- KCuGa2Cl8 (P-3): DFT-HSE06 calculated smallest valence-to-conduction band separation at the same k-point 3.64 eV, calculated SOC-corrected band gap 3.60 eV
- ScMo$_4$ (I4/m, tetragonal): DFT-r2SCAN real part of the relative permittivity at 633 nm -1.9, absorptive part ε$_2$ of the complex permittivity for 633 nm light 31
- BaAu$_4$Sn$_6$ (P-6m2, hexagonal): DFT-r2SCAN real part of the relative permittivity at 633 nm -15, absorptive part ε$_2$ of the complex permittivity for 633 nm light 27
- Hf4InSnB2 (P-6m2): DFT-r2SCAN lightness (L*) 73, CIELAB a* 2, colour coordinate b* 2, metric chroma C*$_{ab}$ 3
- CsFeAlH6 (P312): DFT-r2SCAN average Bader volume per Cs atom 37.7 Å3, average Bader volume per Fe atom 11.7 Å3, average Bader volume per Al atom 4.7 Å3, average Bader volume per H atom 8.6 Å3
- LaRuIrSi$_2$ (I-4m2, tetragonal): DFT-r2SCAN stiffness coefficient c$_{11}$ 298 GPa, stiffness coefficient c$_{12}$ 119 GPa, stiffness coefficient c$_{13}$ 79.8 GPa, stiffness coefficient c$_{33}$ 175 GPa, stiffness coefficient c$_{44}$ 99.1 GPa, stiffness coefficient c$_{66}$ 133 GPa
- YNi$_3$Co$_4$O$_{12}$ (Im-3, cubic): r2SCAN+U cell volume per atom 9 Å3/atom
- Sr3Mg11 (Immm): DFT-r2SCAN cell volume per atom 29 Å3/atom